Computed values

| crystal | space group | case | theory | remark | result |
|---|---|---|---|---|---|
| WInO$_{4}$ | Cmmm, #65 | - | optB88-vdW | - | density of states N(E) averaged over approximately E$_{F}$ ± 0.4 eV 0.244 states/eV per atom |
| MoIr2Al8 | Immm | neutral O interstitial, 44-atom cell | DFT-PBEsol | - | density of states N(E) averaged over approximately E$_{F}$ ± 0.4 eV 0.252 states/eV per atom |
| Cu9Al2Ge | P4/mmm | neutral O interstitial, 48-atom cell | r2SCAN+D3(BJ) | - | density of states N(E) averaged over approximately E$_{F}$ ± 0.4 eV 0.272 states/eV per atom |
| BaMo$_{3}$Te$_{3}$ | P6$_{3}$/m, #176 | - | rMS-RPBEl | - | density of states N(E) averaged over approximately E$_{F}$ ± 0.4 eV 0.541 states/eV per atom |
| Mg$_{2}$YCu$_{9}$ | C2/m, #12 | - | r2SCAN+SOC | - | density of states N(E) averaged over approximately E$_{F}$ ± 0.4 eV 0.407 states/eV per atom |
| ZrTiTa$_{2}$Si$_{8}$ | Amm2, #38 | neutral missing Ta atom, 36-site supercell | DFT-HSE06 | - | density of states N(E) averaged over approximately E$_{F}$ ± 0.4 eV 0.249 states/eV per atom |
| Ti3ZnN | Cmcm | C substituting for N, 1 in 6 | MS1 | - | density of states N(E) averaged over approximately E$_{F}$ ± 0.4 eV 0.661 states/eV per atom |
| A15 V$_{3}$Pt | Pm$\bar{3}$n, #223 | Ga substituting for Pt, 1-in-8 replacement | DFT-HSE06 | - | density of states N(E) averaged over approximately E$_{F}$ ± 0.4 eV 0.640 states/eV per atom |
| BaNi3Zn2 | P6/mmm | Ga substituting for Zn, 25% Ga | WC | - | density of states N(E) averaged over approximately E$_{F}$ ± 0.4 eV 0.497 states/eV per atom |
| Pt$_{7}$Cu | Fm$\bar{3}$m, #225 | Ag substituting for Cu, 1-in-4 replacement | DFT-PBEsol | - | density of states N(E) averaged over approximately E$_{F}$ ± 0.4 eV 1.170 states/eV per atom |
| AgAl$_{7}$ | Fm$\bar{3}$m, #225 | Pd substituting for Ag, 1-in-4 replacement | DFT-r2SCAN | - | density of states N(E) averaged over approximately E$_{F}$ ± 0.4 eV 0.336 states/eV per atom |
| ZrTi3Pt4Si4 | Pm | - | r2SCAN+SOC | - | density of states N(E) averaged over approximately E$_{F}$ ± 0.4 eV 0.368 states/eV per atom |
| Pa$_{3}$P$_{4}$ | I$\bar{4}$3d, #220 | As substituting for P, 1-in-16 replacement | DFT-r2SCAN | - | density of states N(E) averaged over approximately E$_{F}$ ± 0.4 eV 1.347 states/eV per atom |
| γ-pentaniobium trisilicide | - | As substituting for Nb (8-fold site), 1-in-20 replacement | r2SCAN+SOC | - | density of states N(E) averaged over approximately E$_{F}$ ± 0.4 eV 0.652 states/eV per atom |
| MnNi$_{6}$Zn | P$\bar{6}$m2, #187 | neutral interstitial H, 24-site supercell | DFT-PBEsol | - | density of states N(E) averaged over approximately E$_{F}$ ± 0.4 eV 1.081 states/eV per atom; spin polarization near the Fermi level -11.64 %; total spin moment per cell 16.23 μ_B; highest spin moment of any atom 3.009 μ_B |
| Ni8Ge3Si | Imm2 | - | r2SCAN+rVV10 | - | density of states N(E) averaged over approximately E$_{F}$ ± 0.4 eV 0.528 states/eV per atom |
| TaRu$_{6}$Al$_{5}$ | C2/m, #12 | - | BEEF-vdW | - | density of states N(E) averaged over approximately E$_{F}$ ± 0.4 eV 0.655 states/eV per atom |
| Nb$_{3}$AsTe$_{3}$ | P6$_{3}$/m, #176 | Sn substituting for As, 1-in-6 replacement | DFT-HSE06 | - | density of states N(E) averaged over approximately E$_{F}$ ± 0.4 eV 0.300 states/eV per atom |
| Ti$_{5}$Nb$_{5}$Mo$_{2}$ | C2/m, #12 | vanadium substituting for Nb (next to 2 Mo, 4 Nb and 8 Ti), 20% V substitution | TASK | - | density of states N(E) averaged over approximately E$_{F}$ ± 0.4 eV 1.240 states/eV per atom |
| Mg3YCu8 | P1 | - | DFT-PBEsol | - | density of states N(E) averaged over approximately E$_{F}$ ± 0.4 eV 0.457 states/eV per atom |
| CoFe | Pm-3m | Rh substituting for Fe, 1 in 16 | DFT (LDA) | - | density of states N(E) averaged over approximately E$_{F}$ ± 0.4 eV 1.008 states/eV per atom; spin polarization near the Fermi level -59.00 %; total spin moment per cell 66.97 μ_B; highest spin moment of any atom 2.592 μ_B |
| PdAu2Zn5 | C2/m | Ni substituting for Pd, 1 in 4 | N12 | - | density of states N(E) averaged over approximately E$_{F}$ ± 0.4 eV 0.241 states/eV per atom |
| AgCu$_{2}$ | Cm, #8 | neutral missing Ag atom (site 1 of 3), 36-site supercell | DFT-PBEsol | - | density of states N(E) averaged over approximately E$_{F}$ ± 0.4 eV 0.301 states/eV per atom |
| Au3Mg4 | Fmmm | - | DFT-r2SCAN | - | density of states N(E) averaged over approximately E$_{F}$ ± 0.4 eV 0.300 states/eV per atom |
| Pt$_{2}$B | P6$_{3}$/mmc, #194 | Pd substituting for Pt, 1-in-16 replacement | r2SCAN+SOC | - | density of states N(E) averaged over approximately E$_{F}$ ± 0.4 eV 0.472 states/eV per atom |
| BaPdP | P$\bar{6}$m2, #187 | neutral missing Ba atom, 24-site supercell | MVS | doubtful | density of states N(E) averaged over approximately E$_{F}$ ± 0.4 eV 0.670 states/eV per atom |
| rock-salt indium monoselenide | - | - | GAM | - | density of states N(E) averaged over approximately E$_{F}$ ± 0.4 eV 0.518 states/eV per atom |
| Pt$_{7}$Cu$_{5}$ | C2, #5 | Au substituting for Pt (site 3 of 5), 1-in-21 replacement | DFT-r2SCAN | - | density of states N(E) averaged over approximately E$_{F}$ ± 0.4 eV 0.819 states/eV per atom |
| CuGePSe | R3m, #160 | neutral missing Ge atom, 28-site supercell | optB88-vdW | - | density of states N(E) averaged over approximately E$_{F}$ ± 0.4 eV 0.389 states/eV per atom |
| ZrNi$_{4}$In | F$\bar{4}$3m, #216 | Au substituting for Ni, 1-in-16 replacement | DFT-r2SCAN | - | density of states N(E) averaged over approximately E$_{F}$ ± 0.4 eV 0.800 states/eV per atom |
| Mg$_{3}$Zr$_{2}$TaZn$_{3}$Sn$_{3}$ | P$\bar{1}$, #2 | - | DFT-HSE06 | - | density of states N(E) averaged over approximately E$_{F}$ ± 0.4 eV 0.350 states/eV per atom; MgZrZnSn–MgTaZnSn mixing energy (Pmmm endmembers as reference) 3.456 meV per atom |
| Cs2UBr6 | Fm-3m | - | PBEsol+U | doubtful | density of states N(E) averaged over approximately E$_{F}$ ± 0.4 eV 0.468 states/eV per atom; spin polarization near the Fermi level 100 % |